Calculated properties

Calculations on MoCo₅Ga₄ (No. 123) with r²SCAN yield an average QTAIM atomic volume of Mo of 14.3 Å^3, an average QTAIM atomic volume of Co of 12.0 Å^3 and an average QTAIM atomic volume of Ga of 11.5 Å^3. Calculations on Ta₄PtSi (No. 124) with r²SCAN yield a Ta 5d orbital occupancy per atom of 4.0, an occupied Ta 5d band center relative to the Fermi level of -2.36 eV, a Pt 5d orbital occupancy per atom of 8.6, an occupied Pt 5d band center relative to the Fermi level of -4.91 eV, a Si 3p orbital occupancy per atom of 3.0 and an occupied Si 3p band center relative to the Fermi level of -4.38 eV. With r²SCAN, we obtain for Sc₂Ni₂Sn₃ (No. 63) a Sn 5p orbital occupancy per atom of 3.0 and an occupied Sn 5p band center relative to the Fermi level of -3.02 eV. With HSE06, we obtain for KPdAsS₄ (No. 140) a computed direct band gap of 2.75 eV and a computed band-gap energy (incl. SOC) of 2.48 eV. Calculations on KSrCoCl₅ (No. 15) with r2SCAN+U+rVV10 shifted to the HSE06 gap yield a direct optical absorption onset E_onset at 1 μm⁻¹ of 4.81 eV, a computed blueshift of the absorption onset from the bandgap of 0.05 eV, a direct optical absorption onset E_onset at 10 μm⁻¹ of 5.85 eV, a direct optical absorption coefficient α at λ = 589 nm of 0.00 per μm and an ideal solar cell efficiency η (thickness L = 0.5 μm, direct absorption) of 0.0 %. Calculations on Sr₂ZnGe₂OS₆ (No. 113) with r²SCAN yield an O 2p orbital occupancy per atom of 5.0, a barycentre of the filled part of the O 2p band referenced to the valence band edge Ev of -3.77 eV, a S 3p orbital occupancy per atom of 4.9 and a barycentre of the filled part of the S 3p band referenced to the valence band edge Ev of -1.61 eV. With r2SCAN+rVV10, we obtain for Sb-121 Moessbauer spectrometry of BaAu₂SbAs (No. 11) a δIS (Sb, rel. to InSb) of 0.22 mm/s, a Sb quadrupole coupling constant of 2.93 mm/s, a Vzz at the Sb nucleus of -6.69 ×10²¹ V/m² and a Sb quadrupolar asymmetry parameter ηQ of 0.62. Calculations on YScRh (No. 189) with r²SCAN yield a Re(ε) at 633 nm of 4.0 and an imaginary permittivity ε″ at 633 nm of 13.